{"compound": "CaTiTeO6", "space_group": "P312", "method": "r2SCAN", "first moment of the normalized calcium partial phonon density of states [cm-1]": 194, "first moment of the normalized titanium partial phonon density of states [cm-1]": 311, "first moment of the normalized tellurium partial phonon density of states [cm-1]": 248, "first moment of the normalized oxygen partial phonon density of states [cm-1]": 461}